DFT results

We ran DFT (r2SCAN) on the (001) face of Mn-Co compound MnCo₂ (Cmcm) (top layer MnCo₂, then MnCo₂) and found that its mean in-plane tensile surface stress is 0.5 N/m. We ran DFT (r2SCAN) on the (100) face of Heusler PbPd₂Sc (top layer a half layer of Pd, then ScPb) and found that its mean in-plane tensile surface stress is 1.2 N/m. We ran DFT (r2SCAN) on the (0001) face of yttrium rhodium germanide (Y₄Rh₉Ge₅) (R3̄m) (top layer a half layer of Ge, then Y) and found that its mean in-plane tensile surface stress is 2.6 N/m. We ran DFT (r2SCAN) on the (310) face of calcium acetylide (I4/mmm) (top layer CaC₂, then CaC₂) and found that its mean in-plane tensile surface stress is 0.4 N/m. We ran DFT (r2SCAN) on the (10-1) surface of GdP5 (P21/m) (ending in P over GdP2) and found that its mean in-plane tensile surface stress is 1.0 N/m. When the (111) surface of Hf4N (Pm-3m) (ending in half a plane of N over 4 Hf) is calculated with DFT (r2SCAN), the mean in-plane tensile surface stress is -1.1 N/m. When the (112̄0) face of 6H-zinc sulphide (top layer ZnS, then ZnS) is calculated with DFT (r2SCAN), the mean in-plane tensile surface stress is 0.1 N/m. We ran DFT (r2SCAN) on the (100) face of barium magnesium silicide (BaMgSi) (P4/nmm) (top layer a half layer of BaMgSi, then BaMgSi) and found that its mean in-plane tensile surface stress is 0.7 N/m. When the (001) face of lanthanum iridium boride (LaIr₂B₂) (Fddd) (top layer Ir, then LaB₂) is calculated with DFT (r2SCAN), the mean in-plane tensile surface stress is 1.3 N/m. When the (011̄11) face of Ge₂Se₃ (R3̄m) (top layer Se, then Ge) is calculated with r2SCAN+rVV10, the mean in-plane tensile surface stress is 0.7 N/m. When the (110) face of CdPb₆TeO₁₀ (C222₁) (top layer Pb, then a half layer of Pb₂O₂ and O) is calculated with DFT (r2SCAN), the mean in-plane tensile surface stress is 0.1 N/m. We ran DFT (r2SCAN) on the (100) face of scandium iridium carbide (Sc₃IrC₄) (Immm) (top layer Sc₃IrC₄, then Sc₃IrC₄) and found that its mean in-plane tensile surface stress is 0.6 N/m. We ran DFT (r2SCAN) on the (001) face of lithium hydrogen selenite (P2₁2₁2₁) (top layer O, then H) and found that its mean in-plane tensile surface stress is 0.2 N/m. We ran DFT (r2SCAN) on the (001) face of gamma-CuTi (top layer Cu, then Ti) and found that its mean in-plane tensile surface stress is 3.4 N/m. We ran DFT (r2SCAN) on the (110) surface of MnRh (Pm-3m) (ending in MnRh over MnRh) and found that its mean in-plane tensile surface stress is 2.2 N/m. When the (100) face of Bi₂GeS₄ (Pnma) (top layer S, then Ge) is calculated with r2SCAN+rVV10, the mean in-plane tensile surface stress is 0.2 N/m.